According to r2SCAN+rVV10, wurtzite AlN with Li on 12.5% of the cation sites and Ta on 12.5% of the cation sites (stress-free, one quasi-random Al36Li6Ta6N48 cell) (remark: the gap is narrow, which makes responses unsure) has a (Z*_11 + Z*_22)/2 of Al, mean, with axis 3 along c of 2.61 e, an average Born effective charge of Al along the c axis of 2.86 e, a (Z*_11 + Z*_22)/2 of Ta, mean, with axis 3 along c of 4.15 e, an average Born effective charge of Ta along the c axis of 4.92 e, a (Z*_11 + Z*_22)/2 of Li, mean, with axis 3 along c of 0.95 e and an average Born effective charge of Li along the c axis of 1.01 e.
According to scalar-relativistic ωB97M-V, an isolated system of one neutral carbon atom and one neutral lead atom (lowest-energy state found, with respect to the isolated atoms) (remark: not checked against measurements; lacks spin-orbit coupling, which matters here) has an interaction energy ΔE_int at 0.8 Å of 158.5 eV, an interaction energy ΔE_int at 0.9 Å of 97.35 eV, an interaction energy ΔE_int at 1 Å of 60.53 eV, an interaction energy ΔE_int at 1.1 Å of 37.56 eV, an interaction energy ΔE_int at 1.2 Å of 22.89 eV and an interaction energy ΔE_int at 1.3 Å of 13.43 eV.
According to ωB97X-D3(BJ), the reactant complex of the gas-phase ligand exchange MoOCl3 + SiH2I2 → MoOCl2I + SiH2ClI (doublet) has a molar entropy at 298 K and 1 bar referenced to the isolated reactants of -179.3 J/(mol K), a sum of Hirshfeld atomic charges Σq over the fragment from reactant 1 of -0.24 e and a total spin population on the atoms of the first reactant of 0.99.
According to DFT (r2SCAN), the complex formed by an O-site vacancy and N replacing O in alpha-Al2O3 [R-3c] (defect charge of +1) (remark: such values missed their lab check, which had only other elements) has an initial-state Al 2p core-level binding-energy shift relative to the perfect crystal, averaged over 2 atoms 1.6 Å from the defect center of -0.06 eV, an initial-state Al 2p BE shift vs. pristine bulk (one atom, 2.3 Å from defect center) of -0.22 eV, an initial-state Al 2p BE shift vs. pristine bulk (one atom, 2.5 Å from defect center) of 0.76 eV, an initial-state Al 2p BE shift vs. pristine bulk (one atom, 3.0 Å from defect center) of 0.14 eV and an initial-state Al 2p BE shift vs. pristine bulk (one atom, 3.1 Å from defect center) of 0.77 eV.
At the rev-vdW-DF2 with spin-orbit coupling level, ML HfS2 atop polar ML CuInP2S6 (√3×√3 HfS2 on the Cu side of the 1×1 polar layer, rotated 30°, polar layer strained to match and polarized toward the interface) (remark: not checked against measurements) shows a valence band maximum of HfS2 relative to that of the polar layer of -0.322 eV, a HfS2 VBM vs. vacuum below the polar layer of -6.910 eV, a conduction band edge difference (HfS2 minus polar layer) of -0.647 eV and an E_CBM(HfS2) − E_vac(below the polar layer) of -5.801 eV.
According to LC-ωPBE-D3(BJ)/SMD//B3LYP-D4, the aqueous oxidation of the Ge-H bond of GeH(GeH3)2-H (a cluster model of germanium) by H2O2 with NH3 (3 further explicit waters, etchant at 1 mol/L, its parts already together, one-step oxidation) (remark: this method missed its lab check) has a ΔG_RC relative to isolated reactants (T = 25 °C) of 21.3 kJ mol⁻¹, a Gibbs energy of the transition state relative to the separated reactants (Ge-O forms, H-O forms, Ge-H breaks, O-O breaks and H transfer, 25 °C) of 174.7 kJ/mol and a Gibbs free energy of the product complex relative to the separated reactants at 25 °C of -335.6 kJ mol⁻¹.
According to DFT-PBEsol, wurtzite AlN alloyed with Mg and Si at 16.7% and 16.7% of the cation sites, respectively ((0001) layer biaxially strained by +2%, one quasi-random Al32Mg8Si8N48 structure, one polar domain) (remark: the same calculation in r2SCAN+rVV10 missed its lab check) has an effective piezoelectric coefficient d33,f of a clamped film along the film normal of 7.30 pm/V.
According to r2SCAN+rVV10, AlN(0001), with NH2 on three in four of the top Al atoms and NH3 on the rest, after replacing 3.0 NH2 per nm² by Br (1.00 nm² cell) (remark: a rebuilt layer, which a real surface needn't reach; the polar slab has an unscreened field) has a valence band edge of the top half of the slab, referenced to the vacuum level of -6.43 eV and a conduction band edge of the slab's upper half on the absolute (vacuum) scale of -2.15 eV.
According to scalar-relativistic CCSD(T), an isolated pair of neutral Kr and Rb atoms (lowest electronic state found, relative to the separate atoms) (remark: not checked against measurements) has an interaction energy ΔE_int at 1.3 Å of 69.96 eV, an interaction energy ΔE_int at 1.4 Å of 51.30 eV, an interaction energy ΔE_int at 1.5 Å of 38.22 eV, an interaction energy ΔE_int at 1.6 Å of 28.22 eV, an interaction energy ΔE_int at 1.8 Å of 15.41 eV and an interaction energy ΔE_int at 2 Å of 8.324 eV.
At the a collision-limit estimate on PBE0-D3(BJ) level, the gas-phase reaction [Y(OH)3]2 → 2 Y(OH)3 (remark: not checked against measurements) shows a maximum possible log10 k∞ at 200 °C, k∞ in s⁻¹ of -10.3, a maximum possible log10 k∞ at 300 °C, k∞ in s⁻¹ of -5.3 and a maximum possible log10 k∞ at 400 °C, k∞ in s⁻¹ of -1.8.
At the r2SCAN-D4//ωB97X-D3(BJ) level, the gas-phase ion-pair process e⁻ + In(SiH3)3 → In(SiH3)2⁺ + SiH3⁻ + e⁻ (remark: not checked against measurements) shows a thermochemical threshold E_th(0 K) of 7.28 eV.
According to rev-vdW-DF2, the reaction MoH2Cp2* → MoH2(cyclo[CCHCHCHCH])(Cp)* + H* on Mo(110) precovered with 1.1 (Cp) per nm² (A = 1.75 nm²) (remark: this method missed its lab check on clean surfaces' barriers) has an E_a,app (from the gas-phase reactant) of -3.36 eV.